Simulation summary

Calculations on Au3InSn4 in #164 with DFT (PBEsol) yield a density of states within about 0.4 eV of the Fermi level of 0.409 states/eV per atom.
Calculations on LaPb3 in Pm-3m (on the lattice of LaSn3) with PET-OMAD-S (machine-learned potential) yield a bulk modulus of 77 GPa.